LAK on r2SCAN geometries run on amorphous ternary oxide containing gallium and zinc in a mole ratio of 1 to 2, Ga atom (bonded to 4 O; 3.08 Å from the defect) at an O vacancy holding two H (charge 0; as two H on metals; the missing O was bonded to 1 Ga and 3 Zn; nearest metals Zn at 2.0 Å, Ga at 2.2 Å, Zn at 2.3 Å, Zn at 2.3 Å and Ga at 3.3 Å) (remark: such values missed their lab check; a learned potential made the glass; the sign means little, as η is near 1) finished: C_Q(⁷¹Ga) = -8.5 MHz